Computed values

| crystal | space group | system | theory | remark | result |
|---|---|---|---|---|---|
| m-ZrO₂ | - | nickel interstitial, charge +2, no free-carrier scattering, 1e20 defects/cm³, averaged over directions | PBEsol (partly with r²SCAN force constants) + T-matrix and Boltzmann transport | the same calculation in r2SCAN missed its lab check on dopants that give free carriers; the defect's scattering is probably a little low; the host's anharmonic force constants fit less well than usual | lattice thermal conductivity at 300 K with defect scattering from force-constant changes only (defect mass neglected) 9.60 W m⁻¹ K⁻¹ |
| gallium interstitial close to the amorphous Al₂O₃/amorphous InGaZn₄O₇ interface | - | 0.2 Å into the amorphous Al2O3 from interface 1, bonded to 4 O at charge +3, bonded to 3 O + 2 Zn at charge +1 | HISS | one site in one model; a metastable level in HSE06; the same calculation in HSE06 missed its lab check | Et − Ev (+2/+1), a-InGaZn₄O₇ 2.43 eV |
| ZnTe | - | complex formed by a hydrogen interstitial and a phosphorus atom occupying a tellurium lattice site, charge 0, C3v symmetry, local vibrational mode: the 2nd highest of 7 found about its light atoms, a bend or wag of H across its bond to P, 2-fold degenerate | RPBE at r²SCAN's lattice | the defect has a further local mode, which wasn't calculated | harmonic vibrational frequency (64-site supercell, single k-point) 463 cm⁻¹ |
| gaseous VO2F | - | name: fluorodioxovanadium | binary-encounter-Bethe (BEB) theory on G0W0 levels//ωB97X-D3(BJ) | not checked against measurements | maximum total electron ionization cross section σ_max 7.54 Å²; E(σ_max) for electron-impact ionization 104 eV |
| hydroxylated α-Al₂O₃(0001) surface with 15.3 bridging OH groups per nm² | - | band of the rock of CH3 bonded to Si (mixed with the bend of OH bonded to two Al; the 2nd highest in wavenumber of 3 such; 2 modes per cell) at the reacting site after the step O-H* + O-SiMe2(NMe2)* → (O)2SiMe2* + HNMe2 (earlier: SiMe2(NMe2)2 binds at O-H and loses NMe2 as HNMe2), 1.4 nm² cell | rev-vdW-DF2 | such values missed their lab check in r2SCAN+rVV10; the product may have lower forms | harmonic band position averaged over modes with intensities as weights 782 cm⁻¹ |
| Mo interstitial in a-TeO₂ | - | charge +6, mean over cells' lowest sites | r²SCAN | this method missed its lab check; a learned potential made the glass | dNN of Mo 1.74 Å |
| Ru(0001)-(2×2) with 0.25 ML of O in hcp sites | - | N atom (in C8H20N2Si; bonded to 2 C and Si, and to Ru of the surface) of reacted SiH2(NEt2)2 (split into C8H20N2Si (on O and Ru) and 2 × H (on Ru)), coverage 0.57 per nm² | PBEsol ΔSCF on r²SCAN+rVV10 geometries | not checked against measurements; other products may be lower | core-level N 1s binding-energy shift (relative to N bonded to 2 C and Si in gaseous SiH2(NEt2)2, after adding the adsorbate-free surface's work function) 0.27 eV |
| wurtzite GaN | P63mc | In on Ga's site next to Mn on Ga's site, charge +2, spin 1, about C1 symmetry | HSE06 | - | net unpaired spin on all gallium atoms combined 0.10 electrons; net unpaired spin on all indium atoms combined 0.01 electrons; net unpaired spin on all manganese atoms combined 2.22 electrons; net unpaired spin on all nitrogen atoms combined -0.33 electrons |
| Si | P6₃/mmc | hexagonal-diamond structure, in shear on (0001) along [1-100], other stresses relaxed | r²SCAN | - | normal strain εn across the shear plane at γ = 21% -0.4 %; normal strain εn across the shear plane at γ = 24.5% -0.8 %; normal strain εn across the shear plane at γ = 28% -1.3 %; normal strain εn across the shear plane at γ = 31.5% -1.9 %; normal strain εn across the shear plane at γ = 35% -2.8 % |
| amorphous indium gallium zinc oxide with an atomic ratio of In:Ga:Zn = 3:1:1 | - | O atom (bonded to 2 In, 1 Ga and 1 Zn; 3.56 Å from the defect) at an O vacancy (charge +2; the missing O was bonded to 2 In and 2 Zn; nearest metals Zn at 2.2 Å, In at 2.5 Å, Zn at 2.6 Å, In at 2.7 Å and Zn at 3.6 Å) | r²SCAN | such values missed their lab check; a learned potential made the glass | ¹⁷O quadrupole coupling C_Q (eQV_zz/h) 2.74 MHz; EFG asymmetry parameter η 0.73 |
| SiH₄/Mo₃Si(110) (Si termination, N(CH₃)₂ precoverage 3.7 nm⁻²) | - | 1.35 nm² cell | rev-vdW-DF2 | the search may have missed a lower arrangement of the layer | q_Bader(ads) -0.39 e; adsorption-induced work function change 0.28 eV; highest adsorbate normal-mode frequency (harmonic approximation) 2048 cm⁻¹ |
| a-In-Ga-O (cation ratio In:Ga = 1:2) | - | O atom (bonded to 1 In and 2 Ga; 2.91 Å from the defect) at an O vacancy (charge 0; the missing O was bonded to 2 In and 1 Ga; nearest metals Ga at 1.4 Å, In at 2.1 Å, In at 2.5 Å, Ga at 2.9 Å and Ga at 3.3 Å) | r²SCAN | such values missed their lab check; a learned potential made the glass | ¹⁷O quadrupole coupling C_Q (eQV_zz/h) 4.50 MHz; EFG asymmetry parameter η 0.73 |
| substrate-free Hf₀.₅Zr₀.₅O₂ film 5 cation layers thick, cut parallel to the (211) plane of the antipolar Pbca crystal | - | indexed on a 10.0 × 5.2 × 5.1 Å cell, Hf and Zr in alternate planes, with 4 × (O replaced by NH) on each face per 90 Å² cell | r²SCAN+rVV10 | not checked against measurements; sensitive to the arrangement of H | mean d(M–O_2c) on the lower-E_vac face 1.99 Å; average Bader charge of O bonded to 2 cations at the surface with the lower vacuum level -1.27 e; mean d(M–O_3c) on the lower-E_vac face 2.15 Å; average Bader charge of O bonded to 3 cations at the surface with the lower vacuum level -1.35 e; mean d(M–O_4c) on the lower-E_vac face 2.18 Å; average Bader charge of O bonded to 4 cations at the surface with the lower vacuum level -1.34 e |
| slab model of the monoclinic Hf₀.₅Zr₀.₅O₂ (111) surface (P21/c, free-standing, 6 cation layers) | - | Hf and Zr in alternate planes, bare, doped with 2 Y for Hf and 1 O vacancy per 49 Å² cell, dopants in the outermost cation layer | r²SCAN on r²SCAN+rVV10 geometries | not checked against measurements | E_sol vs. Y₂O₃ (bixbyite, consumed) and HfO₂ (monoclinic, released) -0.296 eV per Y; ΔE_vac(doped) − ΔE_vac(undoped) with ΔE_vac taken as dopant-side face minus far face -0.33 eV |
| 2-atom tin cluster supported on monolayer PtSe₂ in the 1T phase | - | lowest form found, unreacted with the surface | PBEsol | the same calculation in r2SCAN+rVV10 missed its lab check | energy per atom to break the cluster up completely into isolated adatoms on the surface 0.39 eV; dissociation energy for loss of one atom as an isolated adatom 0.78 eV |
| amorphous indium silicon oxide (In:Si = 5:1 in atomic ratio) with interstitial hydrogen | - | 155-atom sample no. 1, Fermi level at the conduction band minimum, against ½H2 | HSE06 | a learned potential made the glass; the activation energy is too high, to judge by measurements on In-Ga-Zn oxides | E_f + Em (lowest formation energy, long-range migration barrier), q = +1 -0.05 eV |
| germanium (111), monolayer hydrogen-terminated (one H per top Ge atom), after 4.8 H per nm² are replaced by chlorine | - | 1.25 nm² cell | r²SCAN+rVV10 | from a provisional projection | mean Cl-Ge ICOHP for added chlorine bonded to 1 Ge -6.25 eV; ICOBI_avg (Cl–Ge) for added Cl with 1 Cl–Ge bonds 0.88 |
| cubic In₂O₃ | - | sodium atom occupying an indium lattice site, C2-symmetric In site, charge -2, no free-carrier scattering, 1e20 defects/cm³ | PBEsol (partly with r²SCAN force constants) + T-matrix and Boltzmann transport | the same calculation in r2SCAN missed its lab check on dopants that give free carriers; the defect's scattering is probably a little low; the change in the bonds probably reaches beyond the atoms calculated | phonon thermal conductivity at 300 K with defect-induced force-constant changes but no mass difference 11.1 W m⁻¹ K⁻¹ |
| (0001)-oriented wurtzite Al₀.₆₇Sc₀.₃₃N between short-circuited titanium-terminated TiN(111) electrodes | - | 8 cation planes thick, ordered alloy with zigzag chains of the rarer cation, rock-salt TiN strained to fit the film, single domain, with Ga in place of all the outermost cations at its top interface, polarized away from the top interface | PBEsol with a finer k-mesh on r²SCAN+rVV10 geometries | the same calculation in HSE06 missed its lab check; the electrode is strained by up to 5.6%; an interface reacted; carriers spilled into the film in r2SCAN+rVV10, so barriers and fields reflect a pinned band edge, not the interface | electron Schottky barrier height with polarization pointing away from the interface -0.75 eV; EC − EF at the interface that the polarisation points towards 1.63 eV; Schottky barrier for holes ΦBp (P away from the contact) 3.86 eV; hole injection barrier at the electrode to which the polarization points 1.49 eV |
| OsAl | Pm3̄m | vacancy-mediated palladium diffusion, on Al's site, paired with a vacancy of Al | RPBE on r²SCAN geometries | the same calculation in r2SCAN missed its lab check; a lower, disordered structure isn't counted; an upper bound | Ea for diffusion at constant cv 3.29 eV |
| α-In₂Se₃-like In₂Te₃ homobilayer in AbBcA BaCcB registry (bottom layer tetrahedral side down, top layer tetrahedral side up) | - | sites lettered from the bottom, anions in capitals | HSE06-D3(BJ) on r²SCAN+rVV10 geometries | not checked against measurements; a layer's own planes slip at some shifts, so it may keep its form only by symmetry | ΔV (top vacuum − bottom vacuum) 47.0 mV |
| one Pb atom on free-standing monolayer 1H-WSe2 with a vacancy of one W and all its six Se neighbours | - | - | rev-vdW-DF2 on r²SCAN+rVV10 geometries | the same calculation in r2SCAN+rVV10 missed its lab check; the empty opening is metastable | binding energy at the most stable site, relative to the free atom (positive = bound) 6.22 eV; ΔE_min (ref. adatom on pristine sheet) -5.28 eV |
| a-Ga-Zn-O (cation ratio Ga:Zn = 1:5) | - | O atom (neighbours Zn at 1.95 Å (which has 4 O), Zn at 1.97 Å (4 O), Zn at 1.97 Å (4 O), Zn at 2.00 Å (4 O)), defect-free, quenched sample 2, 1 eV broadening, energy scale calibrated to ZnO's measured peak | LAK with a full core hole on r²SCAN geometries | not checked against measurements; a learned potential made the glass | X-ray absorption cross section at the single peak of the oxygen K edge 1.30 Mb |
| RhAl | Pm3̄m | vacancy-mediated sodium diffusion, on Al's site, paired with a vacancy of Al | r²SCAN | - | Bader charge on Na at the saddle point 0.75 e; transition-state sodium magnetic moment 0 μB; transition-state relaxation volume 4.2 Å3; shortest Na-Rh interatomic distance at the saddle point 2.63 Å; shortest Na-Al interatomic distance at the saddle point 2.95 Å |
| V_O with added Se near the a-Al₂O₃/a-InGaZnO₄ interface | - | 0.2 Å into the amorphous InGaZnO4 from interface 1 | HSE06 | one site in one model; the passivant doesn't stay bonded at the defect; its depth differs with its charge | net spin magnetic moment in charge state +6 0.00 μB; shortest bond length of the Se atom, to O, charge state +6 1.705 Å; intrinsic atomic orbital (IAO) partial charge of Se in charge state +6 1.70 e |
| NiF₂(110) | - | reaction Ni* + 2 F* + 2 HI(g) → Ni vacancy + NiI2(g) + 2 HF(g) at a top Ni atom (originally bonded to 5 F), 1.20 nm² cell | HSE06-D3(BJ)//r²SCAN+rVV10 | r2SCAN+rVV10 missed its lab check on which materials etch | overall ΔE per removed atom 3.47 eV |
| Si₃₀B₈O₇₂ model of borosilicate glass with four B for every 15 Si | - | reaction Si-O + NH3 → Si-NH2 + H-O of one molecule with one Si-O bond, mean over 3 typical bonds | r²SCAN+rVV10 | this method missed its lab check on reaction energies; the glass is a bond-switching model | reaction energy ΔE referenced to the isolated molecule and the bare glass, negative if favorable 0.89 eV |
| beta-Si₃N₄ | - | boron atom occupying a silicon lattice site, neutral, 1 unpaired electron, 1e20 defects/cm³ | PBEsol (partly with r²SCAN force constants) + T-matrix and Boltzmann transport | the same calculation in r2SCAN missed its lab check; leaves out scattering by the defect's spin or reorientation; this method makes the pure crystal's conductivity far too high; sensitive to a small gap between the defect's levels | κL (⊥ c, 300 K) 86.3 W m⁻¹ K⁻¹; κph(300 K) along c 188 W m⁻¹ K⁻¹ |
| a-HfO₂ functionalized with OH at 6.7 groups/nm² | - | C atom (in CH4AlO; bonded to 3 H and Al) of the adsorbed product of the step O-AlMe2* + H2O → O-AlMe(OH)* + CH4 (earlier: AlMe3 monomer binds at O-H and loses Me as CH4), coverage 0.84 per nm² | r²SCAN ΔSCF on r²SCAN+rVV10 geometries | not checked against measurements; one small patch, and a learned potential made the glass; the product may have lower forms | C 1s BE shift from the vapor-phase AlMe3 value for C with bonds to 3 H and Al -1.31 eV; initial-state C 1s CLS (ref.: C bonded to 3 H and Al in gas-phase TMA, AlMe3) -0.36 eV; relaxation part of the C 1s core-level binding-energy shift relative to C with 3 H and Al neighbors in isolated gas-phase trimethylaluminum -0.95 eV |
| the first intermediate in the aqueous cleavage of the Ge-N bond of GeF3-NHGe(OH)3 (a cluster model of the oxidised surface of a nitride of Ge) by HF with H3O⁺ | - | 3 further explicit waters, etchant at 1 mol/L, its parts already together, associative path; at this point: adduct | ωB97M-V/SMD//B3LYP-D4 | - | Wiberg bond index of the Ge–N bond to the leaving group 0.84; IAO partial charge of the central Ge 1.85 e; net atomic charge of the leaving N from IAO population analysis -1.08 e; Wiberg bond index of the newly formed Ge–O bond 0.45 |
| fcc Al symmetric tilt Σ5 (210)/[001] GB with Mg solute | - | one solute atom per 0.89 nm² | PBEsol | only its sign in r2SCAN was checked against measurements | solute-induced change in the work of separation per solute atom in the Rice-Wang model, solute staying where cleavage leaves it (negative = embrittling) -0.04 eV |
| an O vacancy near the interface of ZrO2/SiO2 on Si(001) | - | 4.7 Å into the amorphous ZrO2 from interface 3, the second interface of SiO2 with ZrO2, at a site bonded to 3 Zr | HSE06 | one site in one model; one charge is only metastable; the defect moves or rebonds away from this site; a lower structure may be missing; this method missed its lab check; includes rebonding | configuration coordinate displacement ΔQ for the +2/+1 transition 12.9 amu^½ Å |